- non-crystalline SiO2 with 4.1 surface OH groups per square nanometer, reaction O-[C6H12BO2]* + MoCl5 → O-MoCl4* + [C6H12BO2]Cl at a full inhibitor layer of pinacolborane (bound by HBpin + H* → BC6H12O2* + H2; 2.8 per nm²), 1.45 nm² cell, gas at 10 Pa: transition-state theory on optB88-vdW//r²SCAN+rVV10 (remark: not checked against measurements; one patch of a glass that a learned potential made; the reference layer relaxed to a lower form; the slab has a lower form; with estimated vibrations) kB T² d ln k/dT for the reaction from the adsorbed state at 400 °C 2.05 eV, lg(k/s⁻¹) for the reaction starting from the adsorbed state, 400 °C -3.2, log10 of the rate constant of the reverse reaction in s⁻¹ at 400 °C 7.8, log10 of the reactive sticking coefficient at 400 °C -14.4
- amorphous HfO2 with 6.7 OH per nm², reaction [C6H5N]H* + HfCp2Me2 → [C6H5N]Hf(C5H5)2Me* + CH4 (HfCp2Me2 = bis(cyclopentadienyl)dimethylhafnium) at a full inhibitor layer of aniline (bound by aniline + OH* → C6H6N* + H2O; 4.2 per nm²), less one molecule per cell,, 1.19 nm² cell, gas at 10 Pa: transition-state theory on optB88-vdW//r²SCAN+rVV10 (remark: not checked against measurements; one patch of a glass that a learned potential made; with estimated vibrations) kB T² d ln k/dT for the reaction from the adsorbed state at 250 °C 1.65 eV, lg(k/s⁻¹) for the reaction starting from the adsorbed state, 250 °C -5.0, log10 of the rate constant of the reverse reaction in s⁻¹ at 250 °C 0.6, log10 of the reactive sticking coefficient at 250 °C -14.6
- clean (0001) facet of Ru, reaction RuCpEt(CO)2 → C9H9O2Ru* + H* (by C-H scission; RuCpEt(CO)2 = dicarbonyl(cyclopentadienyl)(ethyl)ruthenium) at a full inhibitor layer of acetylacetone (enol) (bound by Hacac → C5H7O2* + ½ H2; 2.5 per nm²), 1.57 nm² cell, gas at 10 Pa: transition-state theory on r²SCAN+rVV10 (remark: not checked against measurements; the inhibitors move aside, over an unknown barrier; with estimated vibrations) kB T² d ln k/dT for the reaction from the adsorbed state at 250 °C 1.24 eV, log10 A (s⁻¹), reaction from the adsorbed state, 250 °C 11.0, lg(k/s⁻¹) for the reaction starting from the adsorbed state, 250 °C -0.9, log10 of the rate constant of the reverse reaction in s⁻¹ at 250 °C 6.0, log10 of the reactive sticking coefficient at 250 °C -12.1
- amorphous Al2O3 with 7.2 OH per nm², reaction OctPO3H2 → C8H18O3P* + H* (by O-H scission; OctPO3H2 = octylphosphonic acid), 2.22 nm² cell, gas at 10 Pa: transition-state theory on ωB97M-V//r²SCAN+rVV10 (remark: r2SCAN+rVV10 missed its lab check on sticking probabilities; includes a surface proton's move; one patch of a glass that a learned potential made; other bonds change too; the slab has a lower form) kB T² d ln k/dT for the reaction from the adsorbed state at 250 °C 0.63 eV, lg(k/s⁻¹) for the reaction starting from the adsorbed state, 250 °C 6.9, log10(forward TOF / s⁻¹) at 250 °C, without the back reaction 4.2
- non-crystalline Si3N4 with 4.3 surface NH2 and 4.3 surface NH per square nanometer, reaction [C2H3O2]* + Mo(MeCp)(CO)2(NO) → [C2H3O2]Mo(MeCp)(CO)(NO)* + CO (Mo(MeCp)(CO)2(NO) = dicarbonyl(methylcyclopentadienyl)(nitrosyl)molybdenum) at a full inhibitor layer of acetic acid (bound by AcOH + NH2* → C2H3O2* + NH3; 4.3 per nm²), 1.16 nm² cell, gas at 10 Pa: transition-state theory on HSE06-D3(BJ)//r²SCAN+rVV10 (remark: not checked against measurements; an unconfirmed saddle; its edge-sharing tetrahedra may be unusually reactive; one patch of a glass that a learned potential made; the slab has a lower form; with estimated vibrations) kB T² d ln k/dT for the reaction from the adsorbed state at 250 °C 2.02 eV, lg(k/s⁻¹) for the reaction starting from the adsorbed state, 250 °C -7.1, log10 of the rate constant of the reverse reaction in s⁻¹ at 250 °C 5.8, log10 of the reactive sticking coefficient at 250 °C -17.7
- clean (110) facet of W, reaction [CH3S]* + Mo(CO)6 → [CH3S]Mo(CO)5* + CO at a full inhibitor layer of methanethiol (bound by MeSH → CH3S* + ½ H2; 8.1 per nm²), 1.48 nm² cell, gas at 10 Pa: transition-state theory on optB88-vdW//r²SCAN+rVV10 (remark: not checked against measurements; a higher saddle may lie on the way; from a constrained structure, not a true saddle; with estimated vibrations) kB T² d ln k/dT for the reaction from the adsorbed state at 250 °C 2.95 eV, lg(k/s⁻¹) for the reaction starting from the adsorbed state, 250 °C -18.5, log10 of the reactive sticking coefficient at 250 °C -31.0